Simulation summary

| Crystal | Symmetry | Theory | Magnetization M [Bohr magnetons per atom] |
|---|---|---|---|
| tetradymite-type Bi2Te2Se | R-3m | rev-vdW-DF2 | 0.00 |
| hexagonal Li2Zn5 | P6/mmm | r2SCAN+rVV10 | 0.00 |
| orthorhombic RbBiO2 | Ima2 | r2SCAN meta-GGA | 0.00 |
| hexagonal Ti3Mo2Si3N | P6_3/mcm | r2SCAN meta-GGA | 0.00 |
| RuHgZn2 | Fm-3m | r2SCAN meta-GGA | 0.00 |
| orthorhombic silver(I) iodide (AgI) | Cmcm | r2SCAN+rVV10 | 0.00 |
| BaMg2In2 | I4/mmm | DFT (PBEsol) | 0.00 |
| TlPbSeF | R3m | rev-vdW-DF2 | 0.00 |
| orthorhombic sodium aurate (NaAuO2) | Cmcm | r2SCAN meta-GGA | 0.00 |
| orthorhombic Li2CdSiO4 | Pmn2_1 | r2SCAN meta-GGA | 0.00 |
| HgGeTeO6 | P312 | r2SCAN meta-GGA | 0.00 |
| cubic SrTaH3 | Pm-3m | DFT (PBE) | 0.00 |